Simulation summary

amorphous InGaZnO4, O atom (bonded to 1 In and 3 Zn; 3.63 Å from the defect) at interstitial H (charge +1; as a hydroxyl; nearest metals Ga at 2.4 Å, In at 2.5 Å, In at 2.7 Å, In at 2.9 Å and In at 3.0 Å)
functional: DFT-r2SCAN
remark: such values missed their lab check; a learned potential made the glass; the sign means little, as η is near 1
¹⁷O quadrupole coupling constant (C_Q): -2.43 MHz
EFG asymmetry parameter η: 0.95